Simulation summary

rev-vdW-DF2 run on MoH2Cp2 adsorbed on Mo(110) precovered with 11.4 NH per nm², 1.75 nm² cell (remark: it may split as it lands) finished: longest Mo-C bond length in the adsorbate = 2.34 angstrom, maximum C-C bond length within the adsorbate = 1.44 angstrom, intra-adsorbate Mo–H bond length = 1.70 angstrom
rev-vdW-DF2 run on Mo(C₆H₆)₂(ads) on hex. MoSi₂(101̄1) (Si-term.) finished: longest Mo-C bond length in the adsorbate = 2.31 angstrom, maximum C-C bond length within the adsorbate = 1.43 angstrom
rev-vdW-DF2 run on MoH(NH3)Cp2 adsorbed on Mo/N-terminated β-Mo2N(001) finished: longest Mo-C bond length in the adsorbate = 2.54 angstrom, longest Mo-H bond length in the adsorbate = 2.15 angstrom, intra-adsorbate Mo–N bond length = 2.31 angstrom